Computed values

* initially bare Al(110), after adsorbing 6.7 I per nm², 0.90 nm² cell: rev-vdW-DF2//r2SCAN+rVV10 (remark: r2SCAN+rVV10 missed its lab check on level shifts) modification-induced work function change, ΔΦ 0.54 eV